- amorphous Al2O3 with 7.2 OH/nm², (cyclopentadienyl)indium adsorbed on a full inhibitor layer of (dimethylamino)trimethylsilane (bound by SiMe3(NMe2) + H* → SiC3H9* + C2H7N; 2.7 per nm²), 1.11 nm² supercell: rev-vdW-DF2//r²SCAN+rVV10 (remark: not checked against measurements; one patch of a glass that a learned potential made; the slab has a lower form) molecular adsorption energy (negative if bound) -0.46 eV